First-principles data

| Compound | Symmetry | Case | Theory | Remark | Result |
|---|---|---|---|---|---|
| diamond cubic elemental silicon | - | sulfur on a lattice site (S_Si), charge +1, spin 1/2, about C3v symmetry, nucleus: Si with 4 Si at 2.35 to 2.37 Å, 2.35 Å from the atom with the most spin, mean of 9 alike | PBEsol on HSE06 geometries | - | net spin on the atom (in its Voronoi cell) 0.009 electrons |
| beta-trisilicon tetranitride | - | silicon-site yttrium (Y_Si), charge -2, spin 1/2, about Cs symmetry, nucleus: Si with 4 N at 1.65 to 1.81 Å, 2.9 Å from the atom with the most spin, mean of 2 alike | DFT-HSE06 | this charge is never the stable one | net spin on the atom (in its Voronoi cell) 0.161 electrons; net s spin on the atom (in its PAW sphere) 0.002 electrons; net p spin on the atom (in its PAW sphere) 0.029 electrons; net d spin on the atom (in its PAW sphere) 0.025 electrons |
| HfO2 | Pca21 | Al on Hf's site, charge 0, spin 1/2, about C1 symmetry, nucleus: Hf with 7 O at 2.01 to 2.36 Å, 2.36 Å from the atom with the most spin | PBEsol on HSE06 geometries | a lower, rearranged state exists; the electron may be partly the host's own | net spin on the atom (in its Voronoi cell) -0.005 electrons |
| 4H-carborundum | - | silicon-site iron (Fe_Si), 4H polytype, charge -2, spin 2, on the hexagonal site of Si, about Cs symmetry, nucleus: Si with 4 C at 1.82 to 1.91 Å, 3.07 Å from the atom with the most spin, mean of 2 alike, the higher in isotropic coupling's size of 2 such | r2SCAN on HSE06 geometries | sensitive to the k-mesh | net spin on the atom (in its Voronoi cell) 0.013 electrons |
| α-quartz silicon(IV) oxide | - | carbon–phosphorus defect pair (C_Si–P_Si), charge 0, spin 1/2, about C1 symmetry, nucleus: P with 4 O at 1.45 to 1.58 Å, part of the defect, 4.01 Å from the atom with the most spin | DD-PBE0 on HSE06 geometries | this charge is never the stable one | net spin on the atom (in its Voronoi cell) 0.000 electrons |